Simulation summary

Crystal	Case	Functional	Remark	Initial-state Al 2p BE with the defect minus that without it, for one atom 1.5 Å from the defect center [eV]	Initial-state Al 2p BE with the defect minus that without it, for one atom 1.8 Å from the defect center [eV]	Initial-state Al 2p BE with the defect minus that without it, for one atom 2.0 Å from the defect center [eV]	Initial-state O 1s BE with the defect minus that without it, for one atom 2.4 Å from the defect center [eV]	Mean initial-state O 1s core-level shift (CLS) in binding energy due to the defect for 2 atoms at 2.5 Å from its centre [eV]	Initial-state O 1s BE with the defect minus that without it, for one atom 2.6 Å from the defect center [eV]
a-HfO2 on a-Al2O3	O vacancy (charge 0; 5.1 Å into the amorphous Al2O3 from the interface; nearest its centre are Al at 1.5 Å, Al at 1.8 Å and Al at 2.0 Å) in a stack	PBEsol on HSE06 geometries	atoms' shifts narrowly missed their lab check; one small model of the interface	-0.21	-0.04	0.29	0.32	0.12	0.37